| Crystal | Space group | System | Method | Remark | Result |
|---|---|---|---|---|---|
| gaseous OsI4 | - | name: osmium tetraiodide | G0W0@ωB97X-D3(BJ)//ωB97X-D3(BJ) | not checked against measurements | binding energy of occupied level 1 (counted from the highest, with levels of like energy grouped) 8.0 eV; binding energy of occupied level 2 (counted from the highest, with levels of like energy grouped) 9.6 eV; binding energy of occupied level 3 (counted from the highest, with levels of like energy grouped) 10.8 eV; binding energy of occupied level 4 (counted from the highest, with levels of like energy grouped) 11.9 eV; binding energy of occupied level 5 (counted from the highest, with levels of like energy grouped) 12.0 eV; binding energy of occupied level 6 (counted from the highest, with levels of like energy grouped) 12.8 eV |
| H3O⁺-assisted hydrolysis of Si(OSiH3)(OH)2–OSiH3 (a cluster mimicking SiO2) at the Si–O bond in water | - | associative pathway, 6 additional explicit waters, etchant concentration 1 mol/L | ωB97M-V/SMD//B3LYP-D4 | this method missed its lab check; in ωB97M-V/SMD it lies below a neighboring minimum, so is no barrier from that side; probably too high, as the hydronium must stay beside the bond | Gibbs energy of the first transition state relative to the separated reactants (Si-O forms, 25 °C) 68.3 kJ/mol; Gibbs energy of the third transition state relative to the separated reactants (Si-O breaks and H transfer, 25 °C) 75.8 kJ/mol |
| zirconium carbide (ZrC) | Fm-3m, cubic | B bound to the Zr vacancy, B in a 4C shell, host C pushed off the lattice, vacancy formation included, source B2H6, product H2, removed Zr as the pure element | PBEsol on rescaled r2SCAN geometries | not checked against measurements | solution energy (without zero-point energy) 6.14 eV; solution energy (with zero-point energy from r2SCAN) 5.79 eV |
| tantalum (110) surface, bare before adsorption, with 4.3 × 10¹⁴ Cl atoms/cm² adsorbed | - | reaction Cl(g) → Cl(surface), surface unit cell of 0.92 nm² | rev-vdW-DF2//r2SCAN+rVV10 | r2SCAN+rVV10 missed its lab check | mean reaction energy (from zero up to this coverage) -4.77 eV |
| pristine copper (111) substrate | - | C atom (bonded to 3 H and C; one of 4 alike) of intact adsorbed Hf(NEtMe)4, areal coverage of 0.67 per square nanometer | r2SCAN ΔSCF on r2SCAN+rVV10 geometries | not checked against measurements | initial-state part of the C 1s shift (relative to C bonded to 3 H and C in gaseous Hf(NEtMe)4, after adding the adsorbate-free surface's work function) 1.34 eV |
| rock-salt SrO with 2 Ba for Sr in 16 formula units | - | one quasi-random cell, stress-free, space group Fmmm, pseudocubic axes a ≤ b ≤ c | r2SCAN+rVV10 | not checked against measurements | lattice constant a 5.193 Å; lattice constant b 5.193 Å; lattice constant c 5.193 Å; volume per formula unit 35.01 Å³; largest deviation of a cell angle from 90° 0.1 degrees |
| bare In0.5Ga0.5As(110) | - | etch step *AsH2 + *AsH → *As + AsH3(g) (AsH3 forming from AsH2 and a neighbouring AsH; once the site has reacted with 3 HBr), 1.46 nm² cell | r2SCAN+rVV10 | the alloy is an ordered stand-in; the product's form varies between like surfaces | change in the cell's outward dipole (after the step, with any gaseous product gone, from the surface before the step) -0.17 e Å |
| a shorted capacitor of polar (Pca21) Hf0.5Zr0.5O2 (001) between Mo(110) electrodes | - | 8 cation planes thick, ordered alloy, bcc Mo strained to fit the film, abrupt single-domain model, polarization counted from cubic fluorite, with V in place of all the outermost cations and 1/2 O added for each outermost cation at its top interface, polarized toward the top interface | spin-polarized r2SCAN+rVV10 on geometries relaxed without spin | the same calculation in HSE06 missed its lab check; sensitive to spin | electron barrier (interface that the polarization points away from) 1.69 eV; electron barrier (interface that the polarization points toward) 2.74 eV; hole barrier (interface that the polarization points away from) 2.93 eV; hole barrier (interface that the polarization points toward) 1.89 eV |
| gaseous GaMe2(iBu) | - | name: isobutyldimethylgallium | binary-encounter-Bethe (BEB) theory on G0W0 levels//ωB97X-D3(BJ) | not checked against measurements | total electron-impact ionization cross section at 10 eV 0.143 Å²; total electron-impact ionization cross section at 12 eV 0.754 Å²; total electron-impact ionization cross section at 15 eV 2.98 Å²; total electron-impact ionization cross section at 20 eV 8.09 Å²; total electron-impact ionization cross section at 30 eV 15.2 Å²; total electron-impact ionization cross section at 50 eV 20.8 Å² |
| clean TiN(100) surface | - | ordered monolayer of the sulfonic acid C4H10O3S (R-SO3H → RSO3* + ½ H2, R = butyl), 2-molecule cell, 3.2 molecules/nm² | rev-vdW-DF2 | this kind of calculation missed its lab check; such changes were mostly too negative | change in work function on coating 0.84 eV |
| α-alumina | - | W(Al), total magnetic moment 3 μB for q = 0 and 2 μB for q = -1 | HISS | a lower electronic state was found; a lower state was found; such values missed their lab check | emission width at 0 K (hole capture at charge -1) 0.72 eV |
| non-polar orthorhombic (Pbcn) Hf0.5Zr0.5O2 with Se on 3.12% of the anion sites | - | stress-free, one quasi-random Hf16Zr16O62Se2 cell | HSE06 on r2SCAN+rVV10 geometries | not checked against measurements | calculated band gap (counting any defect levels) 3.73 eV |
| clean GaAs(110) surface | - | etch step SOCl2(g) → Cl (on 1 Ga) + SOCl (on 1 As) (SOCl2 breaking its S-Cl bond), 1.35 nm² supercell | r2SCAN+rVV10 | - | Cl-S distance at the transition state (a bond that the reaction breaks) 2.25 Å |
| ordered Mg0.125Zn0.875Se | F-43m, cubic | Ni(Zn), ordered alloy, 24g site, CN = 4 (Se), mean bond 2.46 Å | DD-RSH-CAM | this method missed its lab check | only stable charge 0.00 e |
| aqueous equilibrium [La(H2O)9]³⁺ + C10H12N2O8⁴⁻ ⇌ [La(C10H12N2O8)(H2O)3]⁻ + 6 H2O | - | ligand, in any protonation state: ethylenediaminetetraacetate | r2SCAN-D4/SMD//B3LYP-D4 with no outer waters | the same calculation in ωB97M-V/SMD missed its lab check; the method's mean absolute error on like measurements is 10.1 log units | log10 of the binding constant at 25 °C 35.7 |
| non-crystalline In-Zn oxide of metal composition In:Zn = 1:3 | - | O atom (neighbours Zn at 1.99 Å (which has 3 O), Zn at 2.06 Å (4 O), In at 2.12 Å (5 O), In at 2.19 Å (6 O); 2.0 Å from the defect) at an O vacancy (charge 0; the missing O was bonded to 3 In and 1 Zn; nearest metals In at 1.8 Å, In at 2.0 Å, Zn at 2.5 Å, In at 2.7 Å and In at 3.5 Å), broadening of 1 eV, energy axis shifted so the ZnO peak matches experiment | r2SCAN with half a core hole | such values missed their lab check; a learned potential made the glass; it may ionize in a larger cell | onset of the O K-edge absorption (where the cross-section reaches 0.25 Mb) 531.49 eV; centroid of the O K-edge absorption (over 528 to 548 eV) 538.56 eV; peak energy of the O K-edge absorption (1st of 3 peaks) 534.0 eV; peak energy of the O K-edge absorption (2nd of 3 peaks) 539.1 eV; peak energy of the O K-edge absorption (3rd of 3 peaks) 543.4 eV |